DFT results

Within LAK, Cd4GeSiO8 (P2/m) (remark: doubtful) is found to have a hole effective mass (harmonic mean over directions) of 2.857 m_e.

monoclinic S (P2$_{1}$/c, no. 14) (+2% biaxial strain in the (010) plane) was studied in rev-vdW-DF2 (remark: doubtful), where its hole effective mass (harmonic mean over directions) equals 1.485 m_e.

monoclinic AuCl$_{3}$ (P2$_{1}$/c, no. 14) (-0.5% biaxial strain in the (001) plane) was studied in LDA (remark: doubtful), where its hole effective mass (harmonic mean over directions) equals 3.185 m_e.

Within rev-vdW-DF2, C11H24Cl6Ga2Te2 (P-1) (at 1 GPa) is found to have a hole effective mass (harmonic mean over directions) of 6.425 m_e.

tetragonal Al$_{2}$GeSe (I$\bar{4}$2d, no. 122) (-2.4% biaxial strain in the (001) plane, other dimensions held) was studied in r2SCAN+D3(BJ), where its hole effective mass (harmonic mean over directions) equals 0.476 m_e, its strain energy per atom equals 13.44 meV atom⁻¹ and its ⟨σ$_{∥}$⟩ (tension positive) equals -3.920 GPa.

trigonal LaYCN$_{2}$O$_{2}$ (P3m1, no. 156) was studied in LDA (remark: doubtful), where its hole effective mass (harmonic mean over directions) equals 2.291 m_e.

Within optPBE-vdW, orthorhombic BrI (Cmcm, no. 63) (-3% biaxial strain in the (001) plane) (remark: doubtful: it relaxed to a cell whose proportions differ from the given one's by over 8%) is found to have a hole effective mass (harmonic mean over directions) of 2.946 m_e, a strain energy per atom of 3.256 meV atom⁻¹ and a ⟨σ$_{∥}$⟩ (tension positive) of -0.378 GPa.

Within mBEEF, rhombohedral LiAuCl$_{2}$ (R$\bar{3}$m, no. 166) (remark: doubtful) is found to have a hole effective mass (harmonic mean over directions) of 3.117 m_e.

Tl2LiAlH6 (Fm-3m) was studied in LAK, where its hole effective mass (harmonic mean over directions) equals 0.497 m_e and its median of the energy distribution of optical transitions equals 5.564 eV.

Rb2SiH5F (I4mm) was studied in SCAN, where its hole effective mass (harmonic mean over directions) equals 1.627 m_e.

Within r2SCAN, cubic perovskite LiTaO$_{3}$ (remark: doubtful) is found to have a hole effective mass (harmonic mean over directions) of 1.623 m_e.

Within PBEsol+U, rhombohedral NaScTe$_{2}$ (R$\bar{3}$m, no. 166) is found to have a hole effective mass (harmonic mean over directions) of 0.257 m_e.

Within MS-B86bl, cubic K$_{2}$SrPbI$_{6}$ (Fm$\bar{3}$m, no. 225) is found to have a hole effective mass (harmonic mean over directions) of 0.929 m_e.

Within rev-vdW-DF2, monoclinic Lu$_{2}$ScAlO$_{6}$ (C2/m, no. 12) is found to have a hole effective mass (harmonic mean over directions) of 1.235 m_e.

CSe2 (P42/mnm) (at 3 GPa) was studied in HLE17 (remark: doubtful), where its hole effective mass (harmonic mean over directions) equals 0.724 m_e.

LN-type ZnSnO$_{3}$ (+2.4% uniaxial strain along [1-100]) was studied in r2SCAN, where its hole effective mass (harmonic mean over directions) equals 2.593 m_e, its strain energy per atom equals 4.590 meV atom⁻¹ and its σ (uniaxial, tension positive) equals 5.560 GPa.

Within r2SCAN+D3(BJ), trigonal TlGaSSe (P3m1, no. 156) is found to have a hole effective mass (harmonic mean over directions) of 0.329 m_e, a G$_{Hill}$ of 16.24 GPa, a polycrystalline Young's modulus (Hill) of 40.64 GPa, an elastic constant C$_{11}$ of 80.44 GPa and an elastic constant C$_{12}$ of 24.05 GPa.

Within r2SCAN, monoclinic Tl$_{5}$HF$_{4}$ (C2/m, no. 12) is found to have a hole effective mass (harmonic mean over directions) of 0.415 m_e.

Within HSE06, rhombohedral KAg$_{2}$PCl$_{6}$ (R3, no. 146) (+3% biaxial strain in the (0001) plane, other dimensions held) (remark: doubtful) is found to have a hole effective mass (harmonic mean over directions) of 1.999 m_e.

tetragonal GeO$_{2}$ (I4/m, no. 87) was studied in r2SCAN (remark: doubtful), where its hole effective mass (harmonic mean over directions) equals 7.049 m_e.

Within PBEsol, palmierite-type Ba$_{3}$Nb$_{2}$O$_{8}$ (+1% biaxial strain in the (0001) plane, other dimensions held) is found to have a hole effective mass (harmonic mean over directions) of 1.685 m_e, a strain energy per atom of 1.046 meV atom⁻¹ and a ⟨σ$_{∥}$⟩ (tension positive) of 1.328 GPa.

Within PBEsol, CsNbCl6 (F-43m) (remark: doubtful) is found to have a hole effective mass (harmonic mean over directions) of 2.202 m_e.

Within WC, orthorhombic Cd$_{3}$STe$_{2}$ (Imm2, no. 44) is found to have a hole effective mass (harmonic mean over directions) of 0.163 m_e.

Within LAK, monoclinic BiSeI (P2$_{1}$/m, no. 11) (+1% biaxial strain in the (100) plane, other dimensions held) is found to have a hole effective mass (harmonic mean over directions) of 2.361 m_e.